polar Pca2₁ phase of ZrO2 with 6.25 cat.% La and compensating vacancies on 1.56% of O sites, (001) film at +2% biaxial strain, one quasi-random Zr30La2O63 cell, uniform polarization reversal with oxygen crossing the cation planes, through Pbcm
functional: DFT (LDA)
remark: not checked against measurements
polarization switching barrier: 125.0 meV per formula unit
energy difference between the reversed and initial states at fixed dopant positions: 5.1 meV per formula unit
spontaneous polarisation along c, taken as half the switched charge: 67.0 μC/cm2